Calculated properties

1. clean Ni(111) single-crystal surface, ordered monolayer of the alkyne C10H18 (R-C≡CH → RCC* + ½ H2, R = octyl), grafting density 3.85 molecules/nm², 1 per simulation cell: r2SCAN+rVV10 on rev-vdW-DF2 geometries (remark: not checked against measurements; uncertain by about 0.2 μB) ΔM_spin of the FM slab upon adsorption -1.1 μB per molecule